TiRb2Br2Cl4 in I4/mmm
functional: MS1
energy of mixing from Rb2TiBr6 and Rb2TiCl6 in the Fm-3m structure: 1.982 meV/atom